Simulation summary

formula & case & theory & remark & result \\
\hline
HF-mediated W–O bond scission in the WO3 model cluster WO2(OH)-OWO2OH in water & 4 further explicit waters, etchant at 1 mol/L, a path on which the metal first binds the new group & ωB97M-V/SMD//B3LYP-D4 & this method missed its lab check; the change with temperature is unreliable; the metal has fewer neighbors than in many solids, so may react far more easily than its film; the metal may hold too few waters; ωB97M-V's barriers on metals are below measured ones; forms with a further bridge, which can be much lower, were left out & activation free energy at 80 °C (largest rise from the reactants or any earlier minimum) 57.2 kJ/mol; decadic logarithm of the Eyring–Polanyi rate per bond in s⁻¹ at 80 °C with etchant at 1 mol dm⁻³ 4.4 \\
the aqueous cleavage of the Si-O bond of Si(OSiH3)2(OCH3)-OSiH3 (a cluster model of SiO2) by H3PO4 & 3 further explicit waters, etchant at 1 mol/L, associative path & ωB97M-V/SMD//B3LYP-D4 & this method missed its lab check; the change with temperature is unreliable; a lower path may exist & activation free energy at 80 °C (largest rise from the reactants or any earlier minimum) 83.8 kJ/mol; decadic logarithm of the Eyring–Polanyi rate per bond in s⁻¹ at 80 °C with etchant at 1 mol dm⁻³ 0.5; activation free energy at 160 °C (largest rise from the reactants or any earlier minimum) 101.0 kJ/mol; decadic logarithm of the Eyring–Polanyi rate per bond in s⁻¹ at 160 °C with etchant at 1 mol dm⁻³ 0.8 \\
the aqueous oxidation of the Ge-H bond of GeH(SiH3)2-H (a cluster model of SiGe) by HO2⁻ & 3 further explicit waters, etchant at 1 mol/L, one-step oxidation & ωB97M-V/SMD//B3LYP-D4 & this method missed its lab check; the change with temperature is unreliable; probably too high, as this functional overestimates saddles with a long O-O bond; ωB97M-V's barriers for Ge and SiGe are far above those from measured etch rates & activation free energy at 80 °C (largest rise from the reactants or any earlier minimum) 140.4 kJ/mol; decadic logarithm of the Eyring–Polanyi rate per bond in s⁻¹ at 80 °C with etchant at 1 mol dm⁻³ -7.9 \\
aqueous oxidation of the Si-Si bond of SiH2-SiH2 in the ring SiH2(SiH2)4 (a cluster model of amorphous silicon) by peracetic acid & 3 further explicit waters, etchant at 1 mol/L, multistep oxidation & ωB97M-V/SMD//B3LYP-D4 & this method missed its lab check; the change with temperature is unreliable & activation free energy at 80 °C (largest rise from the reactants or any earlier minimum) 115.3 kJ/mol; decadic logarithm of the Eyring–Polanyi rate per bond in s⁻¹ at 80 °C with etchant at 1 mol dm⁻³ -4.2 \\
aqueous cleavage of the In-O bond of In(OH)2(H2O)-OZn(OH)(H2O)2 (a cluster model of an oxide of In, Ga, Zn or Sn, such as IGZO or ITO) by water & 3 further explicit waters, in pure water, hydrolysis & ωB97M-V/SMD//B3LYP-D4 & this method missed its lab check; the change with temperature is unreliable; the metal has fewer neighbors than in many solids, so may react far more easily than its film; the metal may hold too few waters; ωB97M-V's barriers on metals are below measured ones; forms with a further bridge, which can be much lower, were left out & activation free energy at 80 °C (largest rise from the reactants or any earlier minimum) 31.3 kJ/mol; decadic logarithm of the Eyring–Polanyi rate per bond in s⁻¹ at 80 °C in neat water 8.2; activation free energy at 160 °C (largest rise from the reactants or any earlier minimum) 43.8 kJ/mol; decadic logarithm of the Eyring–Polanyi rate per bond in s⁻¹ at 160 °C in neat water 7.7 \\
H3PO4-mediated Si–O bond scission in the SiO2 model cluster Si(OH)3-OSiH3 in water & 4 further explicit waters, etchant at 1 mol/L, associative path & ωB97M-V/SMD//B3LYP-D4 & this method missed its lab check; the change with temperature is unreliable & activation free energy at 80 °C (largest rise from the reactants or any earlier minimum) 84.7 kJ/mol; decadic logarithm of the Eyring–Polanyi rate per bond in s⁻¹ at 80 °C with etchant at 1 mol dm⁻³ 0.3; activation free energy at 160 °C (largest rise from the reactants or any earlier minimum) 103.1 kJ/mol; decadic logarithm of the Eyring–Polanyi rate per bond in s⁻¹ at 160 °C with etchant at 1 mol dm⁻³ 0.5 \\
etch reaction of GeH(OH)2-GeH3 with NH4⁺/HF2⁻ (germanium cluster model, Ge-Ge bond breaking, aqueous) & 3 further explicit waters, etchant at 1 mol/L, its parts already together, associative path & ωB97M-V/SMD//B3LYP-D4 & this method missed its lab check; the change with temperature is unreliable; ωB97M-V's barriers for Ge and SiGe are far above those from measured etch rates & activation free energy at 80 °C (largest rise from the reactants or any earlier minimum) 143.4 kJ/mol; log10 of the per-bond transition state theory rate in s⁻¹ at 80 °C with 1 M preformed etchant complex -8.3 \\
cleavage of the W–O bond by aqueous F⁻ in the WO2(OH)-OWO2OH cluster model of WO3 & 6 further explicit waters, etchant at 1 mol/L, a path on which the metal first binds the new group & ωB97M-V/SMD//B3LYP-D4 & this method missed its lab check; the change with temperature is unreliable; the metal has fewer neighbors than in many solids, so may react far more easily than its film; the metal may hold too few waters; ωB97M-V's barriers on metals are below measured ones; forms with a further bridge, which can be much lower, were left out & activation free energy at 80 °C (largest rise from the reactants or any earlier minimum) 46.1 kJ/mol; decadic logarithm of the Eyring–Polanyi rate per bond in s⁻¹ at 80 °C with etchant at 1 mol dm⁻³ 6.0 \\